Computed values

* Ti(NMe2)4 adsorbed on bare bixbyite Y2O3(111), coverage 0.52 per nm², intact: rev-vdW-DF2//r²SCAN+rVV10 (remark: not checked against measurements) energy of adsorption, negative when adsorption is favorable -2.23 eV
* EtOH adsorbed on fluorinated rutile TiO2(110), with 5.2 terminal F and 5.2 bridging F per nm², molecular adsorbate, areal density 0.87 nm⁻²: rev-vdW-DF2//r²SCAN+rVV10 (remark: not checked against measurements; depends on the slab's thickness; the surface is metastable, as it has a lower form) energy of adsorption, negative when adsorption is favorable -0.49 eV
* SiMe3(OMe) adsorbed on amorphous SiO2 with 4.1 OH per nm², molecular adsorbate, areal density 0.69 nm⁻²: RPA@PBEsol//r²SCAN+rVV10 (remark: not checked against measurements; one small patch, and a learned potential made the glass; the surface is metastable, as it has a lower form) energy of adsorption, negative when adsorption is favorable -0.81 eV
* SiH3N(C(CH3)(NCH3))(CH3) adsorbed on Ru/Si-terminated CsCl-type RuSi(110): r²SCAN+rVV10//rev-vdW-DF2 (remark: the same calculation in rev-vdW-DF2 missed its lab check; some starts fell apart, so it may be short-lived) E_ad (negative = bound) -2.50 eV, ΔE_form (ref. CH4(g), NH3(g), SiH4(g), H2(g)) 2.37 eV
* CH3I* on Co/Si-terminated CoSi2(110): r²SCAN+rVV10//rev-vdW-DF2 (remark: the same calculation in rev-vdW-DF2 missed its lab check) E_ad (negative = bound) -0.89 eV, formation energy (gas-phase references: CH4, HI, H2) -0.16 eV
* CH3CH(CH3)CH3(ads) on Al-terminated CuAl2(001), θ phase: optB88-vdW//rev-vdW-DF2 (remark: the same calculation in rev-vdW-DF2 missed its lab check) E_ad (negative = bound) -0.43 eV, formation energy with CH4(g) and H2(g) as reference states 1.47 eV
* HfCl4 on OH/H-terminated Si(100)-(2×1), one of each per dimer, with the OH groups all on one side of the dimer row, molecular adsorbate, areal density 0.85 nm⁻²: rev-vdW-DF2//r²SCAN+rVV10 (remark: not checked against measurements) energy of adsorption, negative when adsorption is favorable -1.05 eV
* GeH4 adsorbed on bare β-Ga2O3(010), coverage 0.73 per nm², intact: RPBE-D3//r²SCAN+rVV10 (remark: not checked against measurements; the surface is metastable, as it has a lower form; at best metastable, as a reacted form is lower in r2SCAN+rVV10) energy of adsorption, negative when adsorption is favorable -0.48 eV
* imidazole adsorbed on bare monoclinic WO3(001), molecular adsorbate, areal density 0.92 nm⁻²: r²SCAN+rVV10 energy of adsorption, negative when adsorption is favorable -1.70 eV
* HCl(ads) on the mixed Ni–Si termination of NiSi(010) (unit cell edges b < a < c): RPBE//rev-vdW-DF2 (remark: the same calculation in rev-vdW-DF2 missed its lab check) E_ad (negative = bound) 0.13 eV
* HBr adsorbed on bare In0.5Ga0.5As(110), coverage 0.69 per nm², intact: rev-vdW-DF2//r²SCAN+rVV10 (remark: the same calculation in r2SCAN+rVV10 missed its lab check; the alloy is an ordered stand-in; at best metastable, as a reacted form is lower in r2SCAN+rVV10) energy of adsorption, negative when adsorption is favorable -0.34 eV
* MoF6 adsorbed on H-precovered Mo(110) with 5.3 H atoms per nm², cell cross-section 1.12 nm^2: rev-vdW-DF2 (remark: this method missed its lab check on clean surfaces) E_ad (negative = bound) -2.52 eV, E_ads − E_ads(clean surface), positive if weaker 0.07 eV
* clean alpha-phase MoO3(010) substrate after HBr adsorption, molecular adsorbate, areal density 0.77 nm⁻²: ωB97M-V//r²SCAN+rVV10 (remark: not checked against measurements) energy of adsorption, negative when adsorption is favorable -0.18 eV
* Co2(CO)8 adsorbed on hydroxylated α-Al2O3(0001) with 15.3 × 10¹⁴ bridging OH per cm², molecular adsorbate, areal density 0.73 nm⁻²: r²SCAN+rVV10 (remark: not checked against measurements) energy of adsorption, negative when adsorption is favorable -0.59 eV
* SiI3OH adspecies on the Si termination of tetragonal WSi2(112): RPBE//rev-vdW-DF2 (remark: the same calculation in rev-vdW-DF2 missed its lab check) E_ad (negative = bound) 0.14 eV, ΔE_form (ref. H2O(g), SiH4(g), HI(g), H2(g)) -2.28 eV
* ZrCl4 adsorbed on hydroxylated monoclinic HfO2(001) with 7.6 × 10¹⁴ bridging OH per cm², molecular adsorbate, areal density 0.95 nm⁻²: r²SCAN+rVV10 (remark: not checked against measurements) energy of adsorption, negative when adsorption is favorable -2.86 eV